Formula & Space group & Case & expt. & Functional & Remark & Result \\
\hline
IrPt8 & I4/mmm & - & - & SevenNet-0 (machine-learned potential) & - & Hill shear modulus 46.44 GPa; Hill-averaged Young's modulus 131.1 GPa; C11 322.9 GPa; C12 183.7 GPa; C13 233.3 GPa; C33 277.5 GPa \\
rhombohedral UKF6 & R-3 & - & - & r²SCAN & - & largest local magnetic moment (spin contribution) 1.101 μ_B \\
Ir3CuN & Pm-3m & - & - & rSCAN & - & cell volume per atom 13.1 Å³ per atom \\
orthorhombic AlCe & Cmcm & - & - & AM05 & - & calculated band gap 0.00 eV \\
Cd2HfTiO6 & R3 & +1.5% uniaxial strain along [0001] & - & HSE & - & lattice parameter a 5.358 angstrom; lattice parameter c 15.20 angstrom; D_calc 7.214 g/cm³; mean nearest-neighbour (NN) spacing 2.016 angstrom; smallest first-neighbour distance of hafnium 2.018 angstrom; largest Hf–ligand distance in the first coordination shell 2.139 angstrom \\
UBC & Cmcm & - & - & PBEsol+SOC & - & mean density of states in a window of roughly ±0.2 eV centred on EF 1.362 states/eV per atom \\
SrZrTi2O7 & C2 & on the lattice of CaZrTi2O7 & - & revTPSS & doubtful & electron effective mass m* 2.75 m0 \\
monoclinic W2Ta3 & C2/m & - & - & PET-OMat-S (machine-learned potential) & - & cell volume per atom 17.3 Å³ per atom \\
ZnSiO3 ilmenite & - & +2% biaxial strain in the (10-10) plane & - & GGA-PBEsol & - & electron effective mass m* 0.33 m0 \\
rhombohedral Ti2SnSrO6 & R3 & at 4 GPa & - & WC & - & calculated band gap 1.89 eV \\
monoclinic HgPbBaO2I2 & Cm & - & - & vdW-DF-C09 & - & hole conductivity effective mass (directional harmonic mean) 1.000 m0 \\
cubic Na2CsP & Fm-3m & - & - & evGW0@r2SCAN & - & calculated band gap 2.10 eV \\
tetragonal Ga2CuTlTe4 & I-42m & - & - & PET-OMat-S (machine-learned potential) & - & C11 38.69 GPa; C12 31.25 GPa; C13 30.10 GPa; C33 36.10 GPa; C44 -1.78 GPa \\
orthorhombic WBi2O6 & Aea2 & -4.5% biaxial strain in the (001) plane, other dimensions held & - & r²SCAN & doubtful & electron effective mass m* 1.60 m0 \\
trigonal MoZrN2 & P3m1 & - & - & PET-OMat-S (machine-learned potential) & - & min. optical phonon freq. at Γ (imag. as negative) 65.82 1/cm \\
baddeleyite TiO2 & - & +3% uniaxial strain along [010] & unstrained TiO2 (akaogiite, P21/c): density 4.72 g/cm³ & HSE & - & lattice parameter a 4.758 angstrom; b lattice parameter 4.998 angstrom; lattice parameter c 4.980 angstrom; D_calc 4.550 g/cm³; mean nearest-neighbour (NN) spacing 1.915 angstrom; smallest first-neighbour distance of oxygen 1.880 angstrom \\
rhombohedral AgKCl3 & R-3c & -0.8% biaxial strain in the (0001) plane & - & r²SCAN & - & mean density of states in a window of roughly ±0.2 eV centred on EF 0.263 states/eV per atom; E_strain 0.619 meV/atom; average in-plane normal stress (+ tensile, − compressive) -0.419 GPa \\
MgPd4Zn3 & P4/mmm & - & - & r2SCAN+rVV10 & - & mean density of states in a window of roughly ±0.2 eV centred on EF 0.213 states/eV per atom \\
orthorhombic C2N2Se & Cmce & - & - & mTASK & - & hole conductivity effective mass (directional harmonic mean) 1.903 m0 \\
orthorhombic Ni3O4 & Cmmm & +3% biaxial strain in the (001) plane & - & PBEsol+DMFT & - & calculated band gap 0.33 eV \\
tetragonal ordered Ta0.5Nb0.5 & P4/nmm & - & - & LDA & - & mean density of states in a window of roughly ±0.4 eV centred on EF 1.395 states/eV per atom \\
trigonal Ti2PbSr3O9 & P-3m1 & - & - & MACE-MPA-0 (machine-learned potential) & - & formation energy per atom -2.77 eV/atom \\
tetragonal Al4NiCo2Ru & P4/mmm & +2.4% biaxial strain in the (100) plane, other dimensions held & - & GGA-PBEsol & - & mean density of states in a window of roughly ±0.2 eV centred on EF 0.479 states/eV per atom; largest local magnetic moment (spin contribution) 0.186 μ_B; E_strain 17.48 meV/atom; average in-plane normal stress (+ tensile, − compressive) 9.276 GPa \\
triclinic C4H5Cl3O3 & P-1 & at 6 GPa & - & r2SCAN+D3(BJ)-ATM+SOC & - & cell volume per atom 9.9 Å³ per atom \\
Na4ZnAs2 & R-3m & - & - & GGA-PBEsol & - & electron effective mass m* 0.15 m0 \\
cubic Ni15Mn & Pm-3m & on the lattice of MnFe15 & - & GGA-PBEsol & - & mean density of states in a window of roughly ±0.4 eV centred on EF 1.945 states/eV per atom; spin polarization ratio near the Fermi energy -40.41 %; largest local magnetic moment (spin contribution) 3.131 μ_B \\
rock-salt HgSe & Fm-3m & - & - & PET-MAD-S 1.6 (machine-learned potential) & - & energy relative to the P63/mmc phase 53.68 meV/atom \\
tetragonal SnAuPd2 & P4/mmm & - & - & HSE & doubtful: it relaxed to a cell whose proportions differ from the given one's by over 8% & calculated band gap 0.00 eV \\
orthorhombic LiNaSe & Cmme & - & - & GGA-PBEsol & - & D_calc 2.351 g/cm³; mean nearest-neighbour (NN) spacing 2.565 angstrom; lattice parameter a 6.804 angstrom; b lattice parameter 6.926 angstrom; lattice parameter c 6.530 angstrom; average Li-site bond length (2 nearest neighbors) 2.402 angstrom \\
monoclinic ordered Hf0.25Zr0.75Se3 & Cm & -3% uniaxial strain along [010] & - & rVV10 & - & E_strain 7.891 meV/atom; uniaxial stress (tension positive) -2.784 GPa \\
rhombohedral SbTlF6 & R-3 & - & - & PET-MAD-S 1.6 (machine-learned potential) & - & formation energy per atom -2.45 eV/atom \\
W & Pm-3n & -1% uniaxial strain along [110] & - & MS1 & - & E_strain 1.804 meV/atom; uniaxial stress (tension positive) -3.434 GPa \\